Relaxed structures from a DFT study of these cases:
- H2 adsorbed on a full inhibitor layer of bis(dimethylamino)dimethylsilane (bound by SiMe2(NMe2)2 + H* → SiC4H12N* + C2H7N; 2.0 per nm²) on amorphous MoO3 with 4.1 OH per nm² (a model of molybdenum's native oxide)
- the reaction C4H12NSi* + H2 → C4H13NSi + H* at a full inhibitor layer of bis(dimethylamino)dimethylsilane (bound by SiMe2(NMe2)2 + H* → SiC4H12N* + C2H7N; 2.0 per nm²) on amorphous MoO3 with 4.1 OH per nm² (a model of molybdenum's native oxide)
- the reaction C4H12NOSi* + H2 → C4H13NOSi + H* at a full inhibitor layer of bis(dimethylamino)dimethylsilane (bound by SiMe2(NMe2)2 + H* → SiC4H12N* + C2H7N; 2.0 per nm²) on amorphous MoO3 with 4.1 OH per nm² (a model of molybdenum's native oxide)

They can include metastable forms and reference structures, such as a clean host or a free molecule. Learned potentials proposed many of the starting structures, and made any amorphous part.

A slab (C12H41Mo24N3O75Si3), relaxed in r2SCAN+rVV10 with the first 43 atoms held:
158
Lattice="13 0 0 -6.5 11.2583 0 0 0 32.5" pbc="T T F"
O -2.151 4.494 6
O -0.95 9.185 7.229
O 8.567 1.091 7.396
Mo -2.117 4.834 7.626
O -1.539 6.527 7.747
O 6.435 5.624 7.984
O 9.152 5.327 8.115
O -0.499 4.087 8.322
O 10.257 3.019 8.43
O 5.813 8.746 8.506
O 2.169 2.164 8.592
O 3.189 4.625 8.637
Mo -1.074 8.255 8.609
O 0.763 7.199 8.722
Mo 8.963 1.84 8.828
O 2.924 8.847 8.979
O 7.749 3.328 9.081
Mo 7.602 5.463 9.164
O -2.623 8.65 9.317
O 4.824 2.537 9.488
Mo 2.947 3.269 9.6
O 0.022 9.267 9.84
O 9.829 0.616 9.915
O -0.38 1.605 9.937
O 7.693 7.056 9.885
Mo 1.635 8.255 9.87
Mo -0.291 3.282 9.985
O -5.095 9.765 10.029
O 7.378 1.193 10.089
Mo 6.277 8.704 10.109
O -2.503 11.09 10.23
Mo 6.331 2.698 10.397
O 1.331 3.843 10.587
O 6.424 4.612 10.554
O -1.199 6.78 10.633
O 5.244 7.024 10.683
O 5.21 9.742 10.908
Mo -3.538 9.984 10.949
O 9.081 5.018 10.977
O -1.529 3.874 11.064
O 2.178 7.141 11.236
O 3.85 4.557 11.278
O 2.118 9.838 11.312
O 3.036 2.058 11.462
Mo 9.024 0.255 11.62
O 9.071 2.445 11.695
Mo 4.904 5.761 11.885
O -2.698 8.599 11.979
O 5.98 2.44 12.058
Mo 9.655 4.035 12.288
Mo -1.513 7.227 12.258
O 7.235 8.283 12.329
O -4.085 10.907 12.35
O 10.329 0.202 12.655
O 0.159 7.705 12.784
O 7.541 0.509 12.859
O -2.163 5.753 12.939
Mo 2.744 1.704 13.144
O 0.873 2.112 13.075
O 6.103 5.094 13.063
O 3.921 6.687 13.079
Mo 1.967 7.066 13.206
O 11.069 3.122 13.513
O 4.58 0.72 13.602
O 8.552 4.378 13.592
O 3.375 3.067 13.902
O 1.52 5.579 13.852
Mo 6.286 1.169 13.989
Mo 7.166 8.375 14.063
Mo -0.539 2.317 14.285
O -1.881 8.018 14.434
O 2.199 8.208 14.473
O 5.78 9.341 14.555
O 6.55 2.858 14.651
O 7.059 6.732 14.744
O -4.364 9.045 14.796
O 2.165 0.741 14.912
O 11.979 0.756 14.909
Mo 6.736 4.747 14.89
H 2.878 9.539 14.921
H -2.242 10.751 14.959
O 3.352 10.359 15.254
O 6.579 0.244 15.36
O -0.037 3.248 15.599
H 9.159 2.397 15.666
O 5.292 4.968 15.702
H 9.206 1.659 15.768
O -2.467 10.391 15.839
Mo -2.601 8.314 15.969
O 7.959 4.761 16.221
Mo 4.913 10.372 16.195
O -3.518 6.858 16.335
H 0.435 5.641 16.352
Mo -4.357 11.051 16.433
H 1.712 6.873 16.469
O -6.091 10.641 16.632
H 1.564 9.222 16.782
C 1.209 6.066 17.001
O -1.22 8.197 17.117
O 4.831 8.932 17.054
H 1.94 5.274 17.187
H 4.757 3.344 17.425
O -3.837 9.311 17.384
O 10.988 0.339 17.47
O 2.469 0.906 17.65
H -4.534 8.738 17.783
C 1.204 9.408 17.794
H 0.737 10.396 17.788
H 5.996 2.175 17.879
H 4.212 5.51 17.917
Mo 8.423 5.794 17.877
H -0.557 2.689 18.277
C 5.221 2.84 18.274
N 0.658 6.547 18.265
O 7.698 7.298 18.284
Si -0.01 8.114 18.309
H 2.068 9.424 18.463
H -0.657 4.914 18.58
H 4.759 7.017 18.649
H 4.453 2.22 18.742
O -3.088 5.636 18.668
O 7.368 4.603 18.803
H 0.557 1.502 18.928
C 4.244 6.07 18.851
H 9.427 2.478 19.01
Si 11.182 0.776 19.099
C -0.413 1.973 19.09
C 0.15 5.459 19.082
H 3.211 6.3 19.142
H 8.713 0.89 19.278
H 0.96 4.75 19.288
C 9.551 1.536 19.549
Si 5.957 4.01 19.507
H 6.274 9.06 19.453
H -5.936 10.637 19.594
N 4.912 5.304 19.893
C -0.874 8.458 19.91
H -1.282 9.472 19.891
H -0.374 2.526 20.031
H -0.235 5.83 20.031
C 6.303 9.991 20.032
N 5.008 10.655 20.048
H -1.705 7.766 20.061
H 3.84 8.885 20.082
H 9.496 1.753 20.617
C 3.975 9.823 20.637
H 3.02 10.349 20.661
H 7.019 2.222 20.795
H -0.196 8.381 20.762
H 5.572 6.973 21.025
C 6.498 3.144 21.059
C 4.998 6.043 21.138
H 6.616 9.745 21.054
H 3.993 6.317 21.482
H 5.641 2.879 21.681
H 7.184 3.748 21.655
H 4.241 9.56 21.668
H 5.467 5.443 21.917

A slab (C8H28Mo24N2O74Si2), relaxed in r2SCAN+rVV10 with the first 43 atoms held:
138
Lattice="13 0 0 -6.5 11.2583 0 0 0 32.5" pbc="T T F"
O -2.151 4.494 6
O -0.95 9.185 7.229
O 8.567 1.091 7.396
Mo -2.117 4.834 7.626
O -1.539 6.527 7.747
O 6.435 5.624 7.984
O 9.152 5.327 8.115
O -0.499 4.087 8.322
O 10.257 3.019 8.43
O 5.813 8.746 8.506
O 2.169 2.164 8.592
O 3.189 4.625 8.637
Mo -1.074 8.255 8.609
O 0.763 7.199 8.722
Mo 8.963 1.84 8.828
O 2.924 8.847 8.979
O 7.749 3.328 9.081
Mo 7.602 5.463 9.164
O -2.623 8.65 9.317
O 4.824 2.537 9.488
Mo 2.947 3.269 9.6
O 0.022 9.267 9.84
O 9.829 0.616 9.915
O -0.38 1.605 9.937
O 7.693 7.056 9.885
Mo 1.635 8.255 9.87
Mo -0.291 3.282 9.985
O -5.095 9.765 10.029
O 7.378 1.193 10.089
Mo 6.277 8.704 10.109
O -2.503 11.09 10.23
Mo 6.331 2.698 10.397
O 1.331 3.843 10.587
O 6.424 4.612 10.554
O -1.199 6.78 10.633
O 5.244 7.024 10.683
O 5.21 9.742 10.908
Mo -3.538 9.984 10.949
O 9.081 5.018 10.977
O -1.529 3.874 11.064
O 2.178 7.141 11.236
O 3.85 4.557 11.278
O 2.118 9.838 11.312
O 3.045 2.059 11.465
Mo 9.019 0.254 11.617
O 9.067 2.448 11.699
Mo 4.906 5.761 11.883
O -2.705 8.595 11.99
O 5.979 2.443 12.058
Mo 9.662 4.036 12.285
Mo -1.511 7.226 12.255
O 7.173 8.296 12.33
O -4.08 10.91 12.349
O 10.322 0.202 12.652
O 0.154 7.7 12.797
O 7.531 0.504 12.852
O -2.16 5.753 12.939
Mo 2.749 1.717 13.148
O 0.876 2.11 13.054
O 6.123 5.113 13.059
O 3.917 6.67 13.084
Mo 1.956 7.017 13.216
O 11.072 3.123 13.513
O 4.576 0.74 13.631
O 8.569 4.388 13.597
O 1.493 5.507 13.791
O 3.371 3.091 13.892
Mo 6.293 1.171 13.994
Mo 7.108 8.387 14.063
Mo -0.542 2.286 14.263
O -1.895 8.018 14.456
O 2.171 8.095 14.533
O 6.592 2.86 14.649
O 5.681 9.266 14.586
O 7.126 6.739 14.739
O 11.949 0.706 14.822
O -4.438 9.14 14.763
O 2.153 0.796 14.939
Mo 6.765 4.753 14.871
H 2.796 9.463 14.993
H -2.228 10.821 15.043
O 3.262 10.31 15.263
O 6.592 0.243 15.36
O -0.037 3.167 15.607
O 5.318 4.993 15.664
Mo -2.717 8.35 15.921
O -2.507 10.427 15.892
O 7.985 4.786 16.241
Mo 4.829 10.418 16.183
Mo -4.426 11.072 16.44
O -3.357 6.845 16.483
H 4.866 2.272 16.591
H 3.211 3.877 16.626
O -6.157 10.663 16.579
H -1.377 8.409 16.967
O 4.781 9.051 17.156
O 10.915 0.487 17.349
O -3.915 9.302 17.355
O 2.337 0.893 17.701
H 6.212 2.301 17.741
C 5.125 2.379 17.651
C 3.313 4.015 17.707
H -4.577 8.72 17.806
H 3.104 5.062 17.928
Mo 8.31 5.717 17.933
N 4.66 3.667 18.128
H 4.667 1.536 18.182
H 2.554 3.392 18.195
H -1.018 3.157 18.315
O 7.704 7.292 18.265
H 0.272 1.981 18.525
O 9.761 5.429 18.747
H 4.757 6.749 18.736
H 9.117 2.489 18.772
O 7.102 4.652 18.824
C -0.676 2.33 18.94
Si 11.041 1 18.97
H 8.568 0.853 19.134
C 9.331 1.599 19.367
Si 5.521 4.48 19.363
H 6.456 9.503 19.416
H -5.947 11.167 19.571
C 4.823 6.169 19.659
H -0.494 2.715 19.945
H 4.051 9.044 19.96
C 6.357 10.437 19.987
N 4.994 10.941 19.951
H 3.828 6.119 20.107
H 5.471 6.717 20.347
H 9.238 1.876 20.419
C 4.041 9.995 20.506
H 3.03 10.398 20.474
H 6.144 2.494 20.677
C 5.702 3.466 20.909
H 6.66 10.232 21.021
H 4.731 3.288 21.377
H 6.348 3.96 21.638
H 4.286 9.783 21.554
